- Sr2HfTiO6 in No. 87: DFT-PBEsol lattice constant a 5.600 Å, lattice constant c 8.042 Å, density 6.552 g/cm³, mean distance to the nearest neighbour 2.098 Å, shortest distance from Ti to its first shell of neighbours 1.959 Å, longest distance from Ti to its first shell of neighbours 1.964 Å
- ZrSiN2O in No. 9: DFT-PBEsol calculated band gap 3.27 eV
- Sr3HfZr2O9 in P4/mmm, +2% uniaxial strain along [001], other dimensions held: rev-vdW-DF2 calculated smallest direct gap 3.704 eV
- Ca2HfPtO6 in No. 12: DFT-PBEsol density 7.744 g/cm³, mean distance to the nearest neighbour 2.094 Å, lattice constant a 10.03 Å, lattice constant b 3.132 Å, lattice constant c 7.508 Å, β of the conventional cell 90.07 °
- HfWTi2O8 in No. 65, [100] axis strained uniaxially by -1%: HSEsol magnetic moment 0.17 μB/atom
- HfGeO4 in No. 119: WC (remark: without LO-TO splitting) highest zone-center phonon 739 cm-1
- Gd3Mn6Co5B4 in P6/mmm: PBE+U lattice constant a 5.137 Å, lattice constant c 9.939 Å
- ordered Sn0.25Ge0.625Si0.125 in No. 156: rSCAN (remark: doubtful: it includes the strain energy of another functional's geometry) formation energy 0.10 eV/atom
- K2Li2TeSe3 in No. 156, 0.5 GPa: PBE+D3(BJ) volume 27.2 Å³/atom
- W2MoGeSi5 in Cm: LAK density of states within about 0.2 eV of the Fermi level 0.068 states/eV per atom
- Mn2Ni in No. 139: PET-OMat-S (machine-learned potential) (remark: not the ground state) formation energy 0.01 eV/atom
- C15 TiCo2 in No. 227: DFT-PBEsol density 7.855 g/cm³, mean distance to the nearest neighbour 2.447 Å, lattice constant a 6.544 Å, mean distance from the Ti site to its 16 nearest neighbours 2.743 Å [experiment: a = 6.706 Å (TiCo2(c), cubic)]
- Ca2ZrTiO6 in Amm2: rSCAN calculated band gap 3.23 eV
- MoReTe4 in No. 187: DFT-PBE magnetic moment 0.10 μB/atom
- PtNi in No. 187: PET-OMat-S (machine-learned potential) volume 13.5 Å³/atom
- Ge3Si3N8 in P-6, -1.6% biaxial strain in the (0001) plane: DFT-PBEsol volume 11.1 Å³/atom